Simulation summary

r²SCAN+D3(BJ) predicts that AsSeF [P21/m] has a density of 4.442 g/cm³, a mean distance to the nearest neighbour of 1.990 Å, a lattice constant a of 4.731 Å, a lattice constant b of 3.485 Å, a lattice constant c of 7.865 Å and a β of the conventional cell of 94.52 °. r²SCAN+D3(BJ) gives LaAlSb2S6 [R3m] a density of 4.179 g/cm³, a mean distance to the nearest neighbour of 2.645 Å, a lattice constant a of 3.876 Å, a lattice constant c of 55.12 Å and a mean distance from the La site to its 6 nearest neighbours of 2.852 Å. DFT-PBEsol gives barium aluminum niobate [Fm-3m] a density of 6.519 g/cm³, a mean distance to the nearest neighbour of 2.137 Å, a lattice constant a of 7.936 Å and a mean distance from the Ba site to its 12 nearest neighbours of 2.806 Å. DFT-r2SCAN gives intermetallic TaPd [P4/mmm] a density of 14.87 g/cm³, a mean distance to the nearest neighbour of 2.798 Å, a lattice constant a of 2.798 Å, a lattice constant c of 4.100 Å and a mean distance from the Pd site to its 12 nearest neighbours of 2.832 Å.